{"compound": "Mo* on Si-terminated Mo3Si(110) pre-covered with 11.8 Si nm⁻²", "system": "slab cell with a surface area of 1.35 nm²", "method": "rev-vdW-DF2", "remark": "the surface itself rearranges", "minimum adsorbate–surface Mo–Si distance [Å]": 2.50, "minimum Mo-Mo bond length between adsorbate and surface [Å]": 2.63}